DFT results

With HSE06-D3(BJ)//r²SCAN+rVV10, we obtain for the reaction WF6 → WF5* + F* at a full inhibitor layer of (dimethylamino)trimethylsilane (bound by SiMe3(NMe2) + H* → SiC3H9* + C2H7N; 2.8 per nm²) on amorphous SiO2 with 4.1 OH per nm² (1.45 nm² cell) (remark: not checked against measurements; one patch of a glass that a learned potential made; the slab has a lower form) an E(adsorbed products) − E(separated reactants) of 0.58 eV.
Calculations on the reaction O-H* + ZrCp(NMe2)3 → O-Zr(C5H5)(NMe2)2* + HNMe2 (first ligand exchange) on hydroxylated monoclinic ZrO2(-111) surface with a bridging OH density of 4.5 nm⁻² (1.33 nm² supercell) with r²SCAN+rVV10 (remark: the saddle covers only part of the step; the saddle may be that of another motion) yield a zero-point correction to the activation barrier (from an intermediate) of -0.05 eV and a zero-point vibrational contribution to the energy of the activated complex, relative to the separated reactants of 0.07 eV.
With ωB97M-V//r²SCAN+rVV10, we obtain for the etch step (*Si)3SiF + H2O(g) → (*Si)2SiF(OH) + *SiH (H2O breaking the Si-Si back bond) on Si(111) with one H bonded to every outermost Si atom (1.15 nm² supercell) (remark: not checked against measurements) a pre-reaction adsorption energy, negative for a bound state of -0.21 eV and an energy of reaction, separated reactants to product of -0.31 eV.
With DD-r²SCAN, we obtain for interstitial Ti in monoclinic HfO2 (P21/c) (net spin 0 μB at charge +4 and 1 μB at charge +3) (remark: such values missed their lab check) an energy released on relaxing charge state +4 from the equilibrium geometry of charge state +3 to its own of 1.46 eV, a S_HR in charge state +4, from the geometry of charge state +3 of 40, an effective vibrational quantum ħΩ at charge +4 along the generalized coordinate Q between charge states +4 and +3 of 32 meV, an energy released on relaxing charge state +3 from the equilibrium geometry of charge state +4 to its own of 1.36 eV, a S_HR in charge state +3, from the geometry of charge state +4 of 49 and an effective vibrational quantum ħΩ at charge +3 along the generalized coordinate Q between charge states +4 and +3 of 23 meV.
With B3LYP-D4/C-PCM with no outer waters, we obtain for the monocation [Co(SO4)(H2O)5]⁺ in water solution (octahedral, singlet, ligand bound by 1 sulfuryl O; ligand, in any protonation state: sulfate) a bond length from Co to the ligand's sulfuryl O of 1.884 Å, a shortest Co–OH2 bond length of 1.915 Å and a maximum Co–O distance to coordinated water of 1.942 Å.
Calculations on the initial uptake of methylsilane with no inhibitor on Si0.5Ge0.5(100)-(2×1), with one Cl on each dimer atom versus amorphous SiO2 with 4.1 OH per nm² (precursor supplied at 10 Pa) with transition-state theory on rev-vdW-DF2//r²SCAN+rVV10 (no better than guessing on published processes) (remark: this method missed its lab check on sticking probabilities; first steps on ideal surfaces, not a film's selectivity; one patch of a glass that a learned potential made; the limits are for a further step that takes 1 s or no time; the slab has a lower form; this approach missed its lab check on selectivity) yield a log10[r_uptake(Cl-terminated SiGe)/r_uptake(SiO2)] at 400 °C (lower bound) of -9.1, a log10[r_uptake(Cl-terminated SiGe)/r_uptake(SiO2)] at 500 °C (lower bound) of -9.6, a log10[r_uptake(Cl-terminated SiGe)/r_uptake(SiO2)] at 600 °C (lower bound) of -9.9, an upper bound on log₁₀[r_uptake(Cl-terminated SiGe)/r_uptake(SiO2)] at T = 400 °C of 0.3, an upper bound on log₁₀[r_uptake(Cl-terminated SiGe)/r_uptake(SiO2)] at T = 500 °C of 0.3 and an upper bound on log₁₀[r_uptake(Cl-terminated SiGe)/r_uptake(SiO2)] at T = 600 °C of 0.4.
Calculations on the reaction Sn* + 4 F* + Sn(acac)2(g) → Sn vacancy + SnF3(acac)(g) + SnF(acac)(g) at a top Sn atom (originally bonded to 5 O and 1 F) on fluorinated rutile SnO2(110), with 9.3 F per nm² (1.29 nm² cell) with r²SCAN+rVV10 (remark: this method missed its lab check on which materials etch; sensitive to the slab's thickness) yield a net reaction energy per atom removed of 5.21 eV.
With rev-vdW-DF2, we obtain for CF adsorbed on bare CoSi2(111), ending in a Si-Co-Si trilayer (coverage 0.91 per nm², intact) (remark: not checked against measurements; at best metastable, as a reacted form is lower in r2SCAN+rVV10; a bond of the surface opens) an adsorption energy, negative when adsorption is favourable of -4.18 eV.
Calculations on an O atom (bonded to 4 In; 3.02 Å from the defect) at an O vacancy holding one H (charge -1; as H on metal; the missing O was bonded to 3 In; nearest metals In at 2.1 Å, In at 2.2 Å, In at 2.3 Å, In at 2.6 Å and In at 3.6 Å) in a-InGaZnO (In:Ga:Zn = 10:1:1) with HSE06 on r²SCAN geometries (remark: such values missed their lab check; a learned potential made the glass; it may ionize in a larger cell; metals trap two of the electrons, and in HSE06 such forms are almost never as stable as charge +1) yield a ¹⁷O quadrupole coupling constant (C_Q) of 2.13 MHz.
Calculations on the gas-phase reaction YH3 → YH2 + H with ωB97M(2)//PBE0-D3(BJ) (remark: not checked against measurements) yield a bond-breaking enthalpy at 298 K of 295.2 kJ/mol.
Calculations on a gold interstitial in ZnInGaO4 (indium gallium zinc oxide) (No. 160) with DD-RSH-CAM (remark: this charge state isn't settled) yield a shortest Au–O separation, defect charge +1 of 1.95 Å.
With ωB97M-V//ωB97X-D3(BJ), we obtain for the gas-phase dissociative ionization e⁻ + In(EtCp)Me2 → InMe2⁺ + EtCp + 2 e⁻ (remark: not checked against measurements) a thermodynamic threshold (T = 0 K) of 8.36 eV.